First-principles data

SiO₂ (amorphous, 4.1 surface OH per nm²), O atom (in C5H13O2Si; bonded to C and Si; accepting an H bond from O; one of 2 alike) of the adsorbed product of the step O-H* + Si(nPr)(OMe)3 → O-Si(nPr)(OMe)2* + MeOH, at a coverage of 0.69/nm² by HSE06 ΔSCF on r²SCAN+rVV10 geometries (remark: its lab check passed, but had no case like this; one small patch, and a learned potential made the glass; the surface is metastable, as it has a lower form; the product may have lower forms) -> O 1s BE (vs. E_vac of the adsorbate-free surface, one-point calibration to experiment) 538.54 eV, O 1s BE shift from the substrate signal 0.37 eV